loss of a C atom from CHC* to the Mo(321) surface, leaving CH* + C*
functional: harmonic transition-state theory on optB88-vdW//rev-vdW-DF2
remark: the same calculation in rev-vdW-DF2 missed its lab check on barriers
log10 of the forward rate constant in s⁻¹ (200 °C): -0.7
log10 of the forward rate constant in s⁻¹ (300 °C): 1.8
log10 of the forward rate constant in s⁻¹ (400 °C): 3.5
log10 of the backward rate constant in s⁻¹ (300 °C, per site at unit coverages): 3.4